DFT results

1. K2FeSe2 [Ibam]: HSE V/N 30.0 Å³/atom
2. orthorhombic ScNiB [Pnma, orthorhombic]: r²SCAN heat of formation -0.55 eV/atom
3. RbMg(CO3)F [P-62m]: r²SCAN crystallographic density Dx 3.40 g/cc, signed distance to the hull of all other phases (positive above) -12 meV per atom, cohesive energy of the solid 5.23 eV/atom
4. rhombohedral Th2MgC2Cl2 [R-3m, rhombohedral]: r²SCAN+rVV10 heat of formation -1.10 eV/atom
5. GdPd6Bi [Fm-3m]: r²SCAN (remark: the magnetic order is undecided) magnetization M 0.88 μB/atom
6. hexagonal manganese fluorosilicate [P6_3/m, hexagonal]: r²SCAN+U crystallographic density Dx 3.48 g/cc, signed distance to the hull of all other phases (positive above) 22 meV per atom
7. hexagonal NaCuSe [P6_3/mmc, hexagonal]: HSE06+D3 ε∞ 6.24, frequency of the lowest-lying optic mode at the zone centre 65 cm^-1, highest optical phonon frequency for q → 0 including the nonanalytic term 250 cm^-1
8. monoclinic Cs4Fe2O5 [C2, monoclinic]: r²SCAN+rVV10 V/N 21.7 Å³/atom